First-principles data

rhombohedral Bi2LiKO6 in R32, ε_[1-100] = -2%, uniaxial by CHGNet 0.3.0+D3(BJ) (machine-learned potential) → volume 13.7 Å³/atom
tetragonal Co2LaBaO6 in P4/mmm, under biaxial strain of -1% in the (001) plane by GGA-PBEsol → volume 11.1 Å³/atom